First-principles data

Ba3O9Sn2Ti [#164] by HSE06 → electron effective mass 0.38 mₑ
YTiO [P4/nmm] by HSE06 → calculated E_gap 0.00 eV
ordered AuAlSe0.5S1.5 [#8] by DD-PBE0 → calculated E_gap 3.25 eV
AlBiSe [#11], +2.4% uniaxial strain along [010] by r2SCAN+D3(BJ) → largest Se–ligand distance in the first coordination shell 2.498 Å, mean transverse normal strain -0.746 %
GaOTi6 [#148] by MACE-MPA-0 (machine-learned potential) → lowest zone-center optical phonon frequency (negative if imaginary) 95.88 1/cm
Cd3Zn2S4Se [R3m], -1% uniaxial strain along [11-20] by Stillinger-Weber (force field) → lowest zone-center optical phonon frequency (negative if imaginary) 47.15 1/cm
Br6PRb [#12] by PBEsol → lowest zone-center optical phonon frequency (negative if imaginary) 29.33 1/cm
ordered CaIn1.5Ga0.5Te4 [#6] by PET-OMat-S (machine-learned potential) (remark: without LO-TO splitting) → highest Γ-point phonon frequency 204 1/cm